{"compound": "orthorhombic TiSi2", "space_group": "Cmcm", "system": "point defect Ir_Si, the lowest of the inequivalent sites, rich limits set by the pure elements or spontaneous vacancies, ignoring other compounds", "method": "r²SCAN", "remark": "not checked against measurements", "solution energy (Ti-rich, Ir from bulk Ir) [eV]": -1.31, "solution energy (Si-rich, Ir from bulk Ir) [eV]": -0.60}
{"compound": "cubic ScAl", "space_group": "Pm-3m", "system": "point defect Sn_Sc", "method": "PBEsol on r2SCAN geometries", "remark": "not checked against measurements; may not be converged with the cell's size", "solution energy (against bulk Sn and bulk Sc) [eV]": 1.40}
{"compound": "hexagonal TiB2", "space_group": "P6/mmm", "system": "Cl bound to the B vacancy, Cl next to 3 B and 6 Ti, including the vacancy's formation, Cl taken from Cl2 gas, removed B referred to the pure element", "method": "r2SCAN+rVV10 on rescaled r2SCAN geometries", "remark": "not checked against measurements", "solution energy (without zero-point energy) [eV]": 8.68, "solution energy (with zero-point energy from r2SCAN) [eV]": 8.71}
{"compound": "cubic RuTi", "space_group": "Pm-3m", "system": "point defect Sc_Ti, rich limits set by the pure elements or spontaneous vacancies, ignoring other compounds", "method": "r²SCAN", "remark": "not checked against measurements", "solution energy (Ru-rich, Sc from bulk Sc) [eV]": -1.40, "solution energy (Ti-rich, Sc from bulk Sc) [eV]": 0.30}